First-principles data

Compound & Space group & Method & Result \\
\hline
KLiTlF5 & C2/c & r2SCAN & effective mass m$_{n}$* for electrons 2° away from the c axis 0.79 mₑ; effective mass of electrons at an angle of 2° to the normal of the (100) plane 1.0 mₑ; electron effective mass along the b axis 1.1 mₑ \\
SrPb2PuO6 & C2/m & r2SCAN & electron effective mass along [001] 8.2 mₑ; electron effective mass along the b axis 11 mₑ; electron effective mass perpendicular to the bc plane 24 mₑ \\
cesium praseodymium holmium sulfide Cs$_{3}$PrHo$_{2}$S$_{6}$ & C2/m & r2SCAN+rVV10 & electron effective mass along the b axis 0.45 mₑ; m$_{e}$* at 3° from a 0.46 mₑ; effective electron mass at 3° to the ab-plane normal 0.58 mₑ \\
strontium osmium oxide SrOsO$_{5}$ & Cc & r2SCAN & effective mass of electrons at an angle of 17° to the normal of the (100) plane 1.4 mₑ; electron effective mass along the b axis 3.2 mₑ; effective mass m$_{n}$* for electrons 17° away from the c axis 5.4 mₑ \\
CH$_{4}$FrN$_{3}$ & Pnma & r2SCAN+rVV10 & electron effective mass along the b axis 0.45 mₑ; electron effective mass along [001] 0.78 mₑ; electron effective mass along [100] 1.3 mₑ \\
NaGdOSe & I$\bar{4}$m2 & r2SCAN & in-plane (ab) electron effective mass 0.56 mₑ; electron effective mass along [001] 5.0 mₑ \\
iron titanium fluoride FeTiF$_{6}$ & P$\bar{1}$ & r2SCAN+U & effective mass m$_{n}$* for electrons 24° away from the c axis 19 mₑ; electron effective mass m$_{e}$* (23° off the b-axis) 38 mₑ \\
C$_{14}$H$_{12}$O$_{2}$ & P$\bar{1}$ & r2SCAN+rVV10 & effective mass m$_{n}$* for electrons 19° away from the c axis 4.6 mₑ; electron effective mass at 21° from [10$\bar{1}$] 6.2 mₑ; electron effective mass m* along a direction tilted 8° from the reciprocal axis b* 10 mₑ \\
silver tetrachloroaluminate & I$\bar{4}$ & r2SCAN+rVV10 & in-plane (ab) electron effective mass 0.47 mₑ; electron effective mass along [001] 0.46 mₑ \\
K2Mg2SeS2 & C2/m & r2SCAN+rVV10 & effective electron mass at 13° to the ab-plane normal 0.29 mₑ; m$_{e}$* at 13° from a 0.36 mₑ; electron effective mass along the b axis 0.37 mₑ \\
potassium indium oxide K$_{14}$In$_{4}$O$_{13}$ & P2$_{1}$/c & r2SCAN & electron effective mass along the b axis 0.42 mₑ; effective mass of electrons at an angle of 5° to the normal of the (100) plane 0.44 mₑ; effective mass m$_{n}$* for electrons 5° away from the c axis 0.45 mₑ \\
barium strontium calcium selenide Ba$_{2}$SrCaSe$_{4}$ & P2/m & r2SCAN+rVV10 & conduction-band effective mass along the [10$\bar{1}$] axis 0.39 mₑ; conduction-band effective mass along the [101] axis 0.48 mₑ; electron effective mass along the b axis 0.48 mₑ \\
C10H10N8Ni & P-1 & r2SCAN+rVV10 & effective mass m$_{n}$* for electrons 3° away from the c axis 42 mₑ \\
Ba$_{3}$B$_{2}$Se$_{6}$ & C2/m & r2SCAN+rVV10 & electron effective mass at 2° from [101] 0.76 mₑ; m$_{e}$* at 25° from a 1.3 mₑ; electron effective mass along the b axis 1.6 mₑ \\
olivine-type NaTbGeO$_{4}$ & - & r2SCAN & electron effective mass along [100] 0.42 mₑ; electron effective mass along [001] 0.46 mₑ; electron effective mass along the b axis 0.47 mₑ \\
Ba$_{2}$V$_{2}$TeO$_{10}$ & Pbca & r2SCAN & electron effective mass along [100] 2.9 mₑ; electron effective mass along [001] 13 mₑ; electron effective mass along the b axis 27 mₑ \\
CsCrP$_{2}$Se$_{6}$S & C2 & r2SCAN+rVV10 & effective mass of electrons at an angle of 7° to the normal of the (100) plane 0.81 mₑ; electron effective mass along the b axis 1.5 mₑ; effective mass m$_{n}$* for electrons 7° away from the c axis 3.5 mₑ \\
C$_{5}$H$_{8}$N$_{12}$O$_{5}$ & P$\bar{1}$ & r2SCAN+rVV10 & m$_{e}$* at 13° from a 9.3 mₑ; electron effective mass m* along a direction tilted 14° from the reciprocal axis b* 21 mₑ \\
Tl2Mg3Cl8 & C2/m & r2SCAN+rVV10 & electron effective mass along the b axis 1.4 mₑ; electron effective mass at 30° from [101] 1.7 mₑ; electron effective mass at 16° from [10$\bar{1}$] 3.8 mₑ \\
cesium potassium molybdenum bromide CsKMoBr$_{6}$ & P312 & r2SCAN+U+rVV10 & in-plane (ab) electron effective mass 4.8 mₑ; electron effective mass along [001] 21 mₑ \\
LaTiO3 & R-3c & r2SCAN+U & in-plane (ab) electron effective mass 1.6 mₑ; electron effective mass along [001] 1.5 mₑ \\
V$_{6}$O$_{7}$F$_{5}$ & P1 & r2SCAN+U & electron effective mass at 15° from [1$\bar{1}$0] 0.86 mₑ; m$_{e}$* at 24° from a 4.5 mₑ; effective mass m$_{n}$* for electrons 4° away from the c axis 22 mₑ \\
Fe17InO24 & Imm2 & r2SCAN+U & electron effective mass along the b axis 1.8 mₑ; electron effective mass along [100] 2.8 mₑ; electron effective mass along [001] 6.8 mₑ \\
C$_{8}$H$_{8}$B$_{2}$F$_{4}$ & P2$_{1}$/c & r2SCAN+rVV10 & electron effective mass along the b axis 1.8 mₑ; effective mass m$_{n}$* for electrons 2° away from the c axis 2.4 mₑ; effective mass of electrons at an angle of 2° to the normal of the (100) plane 32 mₑ \\
C$_{11}$H$_{13}$BrO$_{2}$Se & Cc & r2SCAN+rVV10 & electron effective mass along [001] 0.84 mₑ; electron effective mass perpendicular to the bc plane 11 mₑ \\
CaY$_{2}$Si$_{2}$S$_{8}$ & Cc & r2SCAN & electron effective mass along the b axis 3.3 mₑ; effective mass of electrons along the ab-plane normal 4.0 mₑ; electron effective mass along [100] 12 mₑ \\
LaAcO$_{2}$(O$_{2}$) & Cm & r2SCAN & electron effective mass at 2° from [10$\bar{1}$] 0.74 mₑ; electron effective mass along the b axis 0.80 mₑ; electron effective mass at 3° from [101] 7.1 mₑ \\
CsTi(SO4)2 & P-1 & r2SCAN+U & m$_{e}$* at 5° from a 3.8 mₑ; electron effective mass m* along a direction tilted 5° from the reciprocal axis b* 34 mₑ \\
Sr$_{3}$AlHO$_{4}$ & I4/mcm & r2SCAN & in-plane (ab) electron effective mass 1.3 mₑ; electron effective mass along [001] 0.55 mₑ \\
TiSnCl6 & C2/m & r2SCAN+rVV10 & conduction-band effective mass along the [101] axis 0.46 mₑ; electron effective mass at 3° from [10$\bar{1}$] 13 mₑ; electron effective mass along the b axis 20 mₑ \\
lithium neptunium selenide Li$_{8}$NpSe$_{6}$ & R$\bar{3}$ & r2SCAN & in-plane (ab) electron effective mass 14 mₑ; electron effective mass along [001] 6.0 mₑ \\
mawbyite (PbFe$_{2}$(AsO$_{4}$)$_{2}$(OH)$_{2}$) & - & r2SCAN+U & electron effective mass along [100] 7.2 mₑ \\